Calculated properties

Formula & System & Theory & Remark & Energy relative to the wurtzite phase [meV per formula unit] \\
\hline
layered hexagonal (held flat) AlN with Y on 16.7% of the cation sites & stress-free, one quasi-random Al40Y8N48 cell & HSE06 on r2SCAN+rVV10 geometries & not checked against measurements & 230.0 \\
GaN in the flat-layer P6_3/mmc-type hexagonal structure (planarity imposed), with Li on 4.17% and Zr on 8.33% of cation sites & stress-free, one quasi-random Ga42Zr4Li2N48 cell & DFT (LDA) & not checked against measurements & 354.4 \\
Ga$_{0.75}$Sc$_{0.25}$N, layered hexagonal, buckling suppressed by constraint, Gd dopant on 12.5% of cation sites & stress-free, one quasi-random Ga30Sc12Gd6N48 cell & r2SCAN+rVV10 & not checked against measurements & 200.5 \\
rocksalt-structured ZnO with substitutional Mg at a cation fraction of 50% & stress-free, one quasi-random Zn24Mg24O48 cell & DFT (r2SCAN) & the same calculation in r2SCAN+rVV10 missed its lab check & -13.5 \\
AlN in the NaCl (B1) structure containing 4.17% magnesium and 4.17% tin on the metal sites & stress-free, one quasi-random Al44Mg2Sn2N48 cell & HSE06 on r2SCAN+rVV10 geometries & the same calculation in r2SCAN+rVV10 missed its lab check & 313.1 \\
zinc blende AlN with O on 12.5% of the anion sites and compensating vacancies on 4.17% of the cation sites & stress-free, Al46N42O6 cell & DFT (r2SCAN) & not checked against measurements & 51.5 \\
Be/O co-doped Al$_{0.67}$Sc$_{0.33}$N (2.08% Be on metal sites, 2.08% O on anion sites) constrained to the flat-layered hexagonal geometry & stress-free, one quasi-random Al31Sc16BeN47O cell & HSE06 on r2SCAN+rVV10 geometries & not checked against measurements & 81.4 \\
GaN in the flat-layer P6_3/mmc-type hexagonal structure (planarity imposed), with Sr on 12.5% and Ti on 12.5% of cation sites & stress-free, one quasi-random Ga36Sr6Ti6N48 cell & DFT-PBEsol & not checked against measurements & 325.4 \\